When BaSrTi2O6 (space group P4/mmm) is calculated with r²SCAN+rVV10, the volume is 12.2 Å³ per atom.
When MnPd4Al3 (space group R-3m) is calculated with r²SCAN, the volume is 14.4 Å³ per atom.
We ran r²SCAN on Pd<sub>5</sub>Be<sub>4</sub>Zn (space group P4/mmm, tetragonal) and found that its volume is 11.7 Å³ per atom.
When Rb<sub>2</sub>Cu<sub>2</sub>ThS<sub>4</sub> (space group C2/m, monoclinic) is calculated with r²SCAN, the volume is 24.4 Å³ per atom.